Simulation summary

[TASK] interstitial H near the a-HfO2/a-SiO2 interface, 2.3 Å deep in the amorphous SiO2 measured from interface #2, number of bonds: 1 to O for charge +1 e, 1 to Si for charge -1 e (remark: one site in one model; a metastable level in HSE06; includes a wider rearrangement of the stack; the H stays a proton, with its electrons on the stack's own atoms; not converged with the cell's size; the same calculation in HSE06 missed its lab check): (0/-1) charge transition level above the VBM of amorphous HfO2 = 1.04 eV